DFT results

Q: What does dielectric-dependent range-separated hybrid r2SCAN give for substitutional Fe on the Mo site in freestanding 2H-MoS2 monolayer (remark: its spin or shape changed in this method; such values missed their lab check)?
A: The transition level above valence band (+2/+1) is -0.04 eV, the transition level below conduction band (+2/+1) is 2.79 eV and the transition level relative to the vacuum level (+2/+1) is -6.70 eV.

Q: What does RPBE//r2SCAN+rVV10 give for Mo(110), with half a layer of O in threefold hollows (2×1), after adsorbing 7.2 F per nm² (1.12 nm² cell) (remark: a rebuilt layer, which a real surface needn't reach; r2SCAN+rVV10 missed its lab check on level shifts)?
A: The work function is 5.58 eV and the change in work function from the unmodified surface is 0.69 eV.

Task: estimate the r2SCAN meta-GGA result for the Ti_Ru + C_i defect complex in ruthenium [P6_3/mmc, No. 194] (separated by 3.34 Å, 3 host atoms adjacent to both, 6 Ru around C, 96-site supercell).
Answer: shortest C-Ru distance 1.99 Å

Task: estimate the r2SCAN with HSE06 band edges result for As in an interstitial position in C-type yttrium oxide (dopant-favourable growth limit, μ_As − μ_As(elemental) = 0 eV) (remark: a lower state may be missing; an unsure finite-size correction; not checked against measurements).
Answer: formation energy with Fermi level at valence band top (charge +5) -5.50 eV, formation energy with Fermi level at valence band top (charge +4) -4.32 eV and formation energy with Fermi level at valence band top (charge +3) -3.96 eV

Q: What does ωB97M-V//ωB97X-D3(BJ) give for the gas-phase dissociative ionization e⁻ + MoMe(CO)2 → MoMe(CO) + CO⁺ + 2 e⁻ (remark: not checked against measurements)?
A: The thermochemical threshold energy at 0 K is 15.68 eV.

Task: estimate the PBEsol ΔSCF on r2SCAN+rVV10 geometries result for a Si atom (in Br2Si; bonded to 2 Br, and to 2 Ir of the surface) of reacted SiBr4 (split into Br2Si (on Ir) and 2 × Br (on Ir)) on clean (111) surface of iridium (at a coverage of 0.98/nm²) (remark: not checked against measurements; other products may be lower).
Answer: core-level Si 2p3/2 binding-energy shift (relative to Si bonded to 4 Br in gaseous SiBr4, after adding the adsorbate-free surface's work function) -3.49 eV

Q: What does rev-vdW-DF2 give for CH3C(CH2)NH2 adsorbed on NiSi(111) exposing both Ni and Si atoms?
A: The shortest bond from adsorbate C to surface Si is 1.93 Å, the shortest bond from adsorbate N to surface Si is 1.97 Å, the longest C-C bond length within the adsorbate is 1.54 Å and the C-N bond length within the adsorbate is 1.52 Å.

Q: What does RPBE-D3//r2SCAN+rVV10 give for an atomic F adsorbate on dimer-reconstructed Si(100)-(2×1) carrying one H per dimer atom (surface coverage 0.85 /nm²) (remark: not checked against measurements; a bond of the surface opens)?
A: The adsorption energy (negative if bound) is -3.59 eV and the adsorption energy (against half a free F2 molecule) is -2.61 eV.

Q: What does rev-vdW-DF2 give for chd adsorbed on Si-terminated hexagonal MoSi2(10-11) (chd: 1,3-cyclohexadiene)?
A: The shortest bond from adsorbate C to surface Si is 1.93 Å and the longest C-C bond length within the adsorbate is 1.54 Å.

Task: estimate the r2SCAN meta-GGA result for ruthenium aluminide [Pm-3m, No. 221] (under (112)[-1-11] shear, all other stress components relaxed).
Answer: volume change (at 1.4% shear strain) 0.0 %, volume change (at 3.5% shear strain) 0.1 %, volume change (at 7% shear strain) 0.2 %, volume change (at 10.5% shear strain) 0.5 %, volume change (at 14% shear strain) 0.8 % and volume change (at 17.5% shear strain) 1.2 %

Q: What does r2SCAN meta-GGA give for interstitial C in a stack of orthorhombic Hf0.5Zr0.5O2 between TiN(111) electrodes with 5.6 more O per nm² (1.4 Å from the outermost electrode layer at interface 1, areal density 6.3×10¹³ cm⁻²) (remark: one site in one model; the defect moves or rebonds away from this site)?
A: The number of Bader electrons that the electrode gains from the defect is -0.63, the length of the C atom's shortest bond, to Ti is 2.08 Å and the Bader charge of the C atom is -2.01 e.

Task: estimate the r2SCAN meta-GGA result for an O atom (bonded to 1 Ga and 2 Zn; 2.44 Å from the defect) at interstitial H (charge -1; as a hydroxyl; nearest metals Zn at 2.4 Å, Zn at 2.4 Å, Ga at 2.5 Å, Zn at 2.6 Å and Ga at 2.8 Å) in a-InGaZnO (In:Ga:Zn = 4:2:3) (remark: not checked against measurements; a learned potential made the glass; it may ionize in a larger cell; metals trap two of the electrons, and in HSE06 such forms are almost never as stable as charge +1; without the cell's charged background, about 0.2 eV higher per unit of positive charge; with the core hole its sign may differ).
Answer: initial-state O 1s binding-energy shift (relative to its element's mean in the defect-free film) -0.84 eV and initial-state O 1s binding-energy shift (relative to the same atom without the defect) -0.33 eV

Q: What does binary-encounter-Bethe (BEB) theory on Hartree-Fock orbitals with an ωB97M-V threshold give for gaseous AlCl2(NSi2H6) (name: dichloro(disilylamido)aluminium) (remark: not checked against measurements)?
A: The total electron-impact ionization cross section at 12 eV is 0.250 Å², the total electron-impact ionization cross section at 15 eV is 1.87 Å², the total electron-impact ionization cross section at 20 eV is 6.40 Å², the total electron-impact ionization cross section at 30 eV is 12.6 Å², the total electron-impact ionization cross section at 50 eV is 17.2 Å² and the total electron-impact ionization cross section at 70 eV is 17.9 Å².

Task: estimate the RPBE//r2SCAN+rVV10 result for the reaction MoO2Cl* + H2 → MoHO2* + HCl on TiN(111), with a full layer of O in the places of the next N, and H on one O in three, carrying the product of O-H* + MoO2Cl2 → O-MoO2Cl* + HCl (0.93 nm² cell) (remark: not checked against measurements; a structure isn't fully relaxed).
Answer: transition-state energy (relative to the separated reactants) 1.88 eV, reaction energy (from the separated reactants to the adsorbed products) 1.12 eV and desorption energy of the gaseous product 0.06 eV

Q: What does PBE0-D3(BJ)//ωB97X-D3(BJ) give for the gas-phase dissociation RhCp(CO)(SMe2) → Rh(CO)(SMe2) + Cp (remark: not checked against measurements)?
A: The bond dissociation energy at 0 K is 3.32 eV.

Q: What does harmonic transition-state theory on optB88-vdW//rev-vdW-DF2 give for cleavage of fluorine from surface-bound SiClF3, with SiClF2 and F both staying adsorbed, on TaSi2(10-12) terminated by silicon (remark: the same calculation in rev-vdW-DF2 missed its lab check on barriers; the saddle is mainly another motion than the bond's breaking)?
A: The log10 of the forward rate constant in s⁻¹ (200 °C) is 5.5, the log10 of the forward rate constant in s⁻¹ (300 °C) is 6.6, the log10 of the forward rate constant in s⁻¹ (400 °C) is 7.3, the log10 of the backward rate constant in s⁻¹ (300 °C, per site at unit coverages) is 4.1 and the log10 of the reaction probability per collision from the gas (300 °C) is -6.2.

Q: What does ωB97M-V//PBE0-D3(BJ) give for the gas-phase reaction Ir(C2H4)2Cp → Ir(C2H4)2 + Cp (remark: not checked against measurements)?
A: The reaction enthalpy at 298 K is 352.6 kJ/mol.

Task: estimate the transition-state theory on HSE06-D3(BJ)//r2SCAN+rVV10 result for HfCl4 adsorbed on amorphous SiO2 with a methylated surface, used as a model of SiOCH, having 2.8 Si-CH3 and 1.4 OH per square nanometer (cell footprint 1.45 nm², gas pressure set to 10 Pa) (remark: not checked against measurements; one patch of a glass that a learned potential made; the slab may have a lower form).
Answer: log10 of the equilibrium fractional coverage by the intact molecule, ignoring reactions (250 °C) -3.2

Q: What does LDA on r2SCAN+rVV10 geometries give for a free-standing (001) film of 6 cation layers cut from monoclinic (P21/c) ZrO2 (with 1 × (3 O replaced by 2 N) on each face per 27 Å² cell) (remark: not checked against measurements)?
A: The surface energy (mean of both faces, relative to the crystal and free NH3 and H2O at 0 K) is 5.0 J/m2, the energy relative to the bulk monoclinic (P21/c) phase and free NH3 and H2O at 0 K is 1389.4 meV per cation, the energy change from the bare film (per 3 O replaced by 2 N, taking up NH3 and giving off H2O, negative if favorable) is 5.254 eV and the magnitude of the difference between its faces' vacuum levels is 0.00 eV.

Q: What does r2SCAN meta-GGA give for an O atom (bonded to 1 In, 1 Ga and 2 Zn; 3.10 Å from the defect) at interstitial H (charge +1; as a hydroxyl; nearest metals Zn at 2.3 Å, In at 2.5 Å, Zn at 2.8 Å, In at 2.9 Å and Zn at 3.1 Å) in InGaZnO4 quenched into the amorphous state at 270 K ps⁻¹ (remark: such values missed their lab check; a learned potential made the glass)?
A: The quadrupole coupling C_Q of ¹⁷O is 3.25 MHz and the field-gradient asymmetry η is 0.83.

Q: What does B2GP-PLYP-D3(BJ)//ωB97X-D3(BJ) give for the gas-phase ion-pair formation e⁻ + SiFBrI → SiBrI⁺ + F⁻ + e⁻ (remark: not checked against measurements)?
A: The thermochemical threshold energy at 0 K is 10.17 eV.

Q: What does ωB97M-V//ωB97X-D3(BJ) give for gaseous Sn(OH)(Me-amd) (name: (N,N'-dimethylacetamidinato)(hydroxo)tin) (remark: not checked against measurements)?
A: The vertical ionization energy is 7.93 eV, the adiabatic ionization energy is 7.43 eV, the adiabatic electron affinity (the anion is rearranged) is 0.21 eV and the anion vertical detachment energy (the anion is rearranged) is 1.30 eV.

Q: What does r2SCAN meta-GGA give for a vacancy of O in rutile SnO2 [P42/mnm] (in its lowest form at each charge) (remark: not checked against measurements)?
A: The lowest principal value of the elastic dipole (positive if it expands the crystal) (charge 0) is -2.1 eV, the middle principal value of the elastic dipole (positive if it expands the crystal) (charge 0) is 1.6 eV and the highest principal value of the elastic dipole (positive if it expands the crystal) (charge 0) is 4.9 eV.

Q: What does B2GP-PLYP-D3(BJ)//ωB97X-D3(BJ) give for electron-impact ion-pair formation from gas-phase WH2F3 giving WHF3⁺ and H⁻ (remark: not checked against measurements)?
A: The thermochemical threshold energy at 0 K is 10.18 eV.